| formula | symmetry | method | result |
|---|---|---|---|
| SrSc2Ni3 | #123 | DFT-r2SCAN | field gradient Vzz (Sr) -10.1 ×10²¹ V/m²; field gradient's asymmetry (Sr) 0.00; quadrupole coupling size (Sr) 74.2 MHz; highest NQR line (Sr) 12.4 MHz; field gradient Vzz (Sc) 2.11 ×10²¹ V/m²; field gradient's asymmetry (Sc) 0.00 |
| Hf4NiAs | #97 | DFT-r2SCAN | states at the Fermi level per eV per atom of its element (Hf 5d) 1.21; states at the Fermi level per eV per atom of its element (Ni 3d) 0.56; states at the Fermi level per eV per atom of its element (As 4s) 0.006; states at the Fermi level per eV per atom of its element (As 4p) 0.14 |
| K2BaGeSe4 | #121 | r²SCAN+rVV10 shifted to the HSE06 gap | refractive index at 589 nm (across c) 2.36; refractive index at 589 nm (along c) 2.42 |
| Cs3Np2OCl10 | I4/mmm | r²SCAN+rVV10 | calculated least direct gap 0.42 eV; calculated band gap with spin-orbit coupling 0.38 eV |